CaPt2In5 in Immm by DFT (r2SCAN) -> Bader volume averaged over Ca sites 16.1 Å^3, Bader volume averaged over Pt sites 27.9 Å^3, Bader volume averaged over In sites 22.2 Å^3